r2SCAN+rVV10 predicts that Cd_Al at the 180° domain wall parallel to (11-20) in hexagonal wurtzite AlN (a-plane (armchair) inversion domain boundary, q = -1, one defect in every 107 Å² of boundary, no bowing during motion) (remark: not checked against measurements) has a domain-wall propagation barrier in the absence of the defect, at equal wall area of 2.042 eV.